Calculated properties

At the r²SCAN+rVV10 level, the band of the symmetric N-C stretch of CH3 bonded to N (mixed with the rock of CH3 bonded to N; 3 modes per cell) at the reacting site after the step N-H* + Hf(NMe2)4 → N-Hf(NMe2)3* + HNMe2 on β-Si3N4(0001) with 6.0 NH2 and 6.0 NH per nm² (1.5 nm² cell) (remark: the product may have lower forms) shows an average length of the bonds undergoing the stretching vibration of 1.449 angstrom, a Cartesian harmonic force constant k coupling the two atoms along their bond of 19.8 eV/Å² and a contrib. of named motion to band of 48 %.

At the r²SCAN+rVV10 level, the band of the Si-B stretch of BH2 bonded to two Si (mixed with the wag of BH2 bonded to two Si; motion of the slab's own bonds; the higher in wavenumber of 2 such; one mode per cell) at the reacting site after the step BH3(g) + H* → BH2* + H2(g) (at a surface Si atom) on Si(001)-2x1 with a chemisorbed H layer (cell covering 2.4 square nanometres) (remark: the product may have lower forms) shows an average length of the bonds undergoing the stretching vibration of 1.926 angstrom, a Cartesian harmonic force constant k coupling the two atoms along their bond of 13.0 eV/Å² and a contrib. of named motion to band of 47 %.

At the r²SCAN+rVV10 level, the band of the Si-O stretch of OH bonded to Si (mixed with the bend of OH bonded to Si; the higher in wavenumber of 2 such; one mode per cell) at the reacting site before the step O-H* + O-SiH3* → (O)2SiH2* + H2 (earlier: SiH3(NiPr2) binds at O-H and loses NiPr2 as HNiPr2) on a-SiO₂ (4.1 OH/nm²) (cell covering 1.5 square nanometres) (remark: one small patch, and a learned potential made the glass) shows an average length of the bonds undergoing the stretching vibration of 1.597 angstrom, a Cartesian harmonic force constant k coupling the two atoms along their bond of 31.8 eV/Å² and a contrib. of named motion to band of 42 %.